Q: What does PET-OMat-S (machine-learned potential) give for Hf2RhNiCu2Al2 (space group P-4m2)?
A: The volume per atom is 14.9 A^3/atom.

Q: What does SCAN give for Ni2GaGe (space group P63/mmc)?
A: The calculated E_gap is 0.00 eV.

Q: What does RS-DDH give for SnS2 (tin disulfide) (space group Fd-3m) (-1.2% [001] uniaxial strain)?
A: The calculated E_g^dir is 2.346 eV.
Experimentally, unstrained SnS2 (CdI2 type (C6), P-3m1) has a smallest direct gap of 2.88 eV (direct transition, optical absorption).

Task: estimate the DFT (PBEsol) result for RbAlSbH (space group R3m) (remark: without LO-TO splitting).
Answer: maximum zone-center phonon frequency (no LO-TO splitting) 1555 cm⁻¹

Q: What does DFT (PBEsol) give for GaO (gallium monoxide) (space group Immm) (P = 2 GPa) (remark: without LO-TO splitting)?
A: The maximum zone-center phonon frequency (no LO-TO splitting) is 574 cm⁻¹.

Q: What does WC give for CuV2O6 (copper metavanadate) (space group P-1)?
A: The magnetic moment per atom is 0.11 μB/atom.

Q: What does r2SCAN meta-GGA give for InGa5Sb6 (space group P3m1)?
A: The volume per atom is 29.9 A^3/atom.

Q: What does DFT-LDA give for Pb2MgSSe2 (space group Imm2) (remark: doubtful: it includes the strain energy of another functional's geometry)?
A: The formation energy is -0.76 eV atom⁻¹.

Q: What does r2SCAN+D3(BJ) give for BiSb3Te6 (space group Cm)?
A: The volume per atom is 33.9 A^3/atom.

Q: What does r2SCAN meta-GGA give for Mg2Ag4Si2SeS7 (space group Pm)?
A: The formation energy is -0.77 eV atom⁻¹.

Q: What does PET-OMat-S (machine-learned potential) give for LiNiO2 (lithium nickel oxide) (space group P21/c)?
A: The B_0 is 115 GPa.

Q: What does r2SCAN meta-GGA give for BaSn2 (space group Fd-3m)?
A: The mass density is 6.456 g/cc, the ⟨d_NN⟩ is 3.429 Å, the cell parameter a is 9.170 Å and the ⟨d_NN⟩ (Sn site, 6-fold coordination) is 3.242 Å.

Task: estimate the HSE06 hybrid DFT result for Cs2P2SO5 (space group Imm2).
Answer: calculated E_gap 5.52 eV

Q: What does MS-B86bl give for Ga3Sn (space group Pm-3m) (remark: doubtful)?
A: The electronic DOS in a window of about ±0.2 eV centered on the Fermi energy is 0.358 states/eV per atom and the mean carrier speed at the Fermi energy is 13.51 10⁵ m/s.

Task: estimate the r2SCAN+D3(BJ) result for ZrTi2Se6 (space group P-3m1) (-2.4% [1-100] uniaxial strain).
Answer: lowest zone-centre optic mode frequency (negative when imaginary) 23.71 cm⁻¹

Task: estimate the HSE06 hybrid DFT result for RbCs2K2F5 (space group C2/m).
Answer: B_0 25 GPa